Simulation summary

Sn3Ta2NbSe6 (P63) | r²SCAN+rVV10 | ΔE_f: -0.70 eV/atom